- BaLuCuSe$_{2}$S [Cmcm, No. 63]: DFT-r2SCAN electron effective mass m* 0.50 mₑ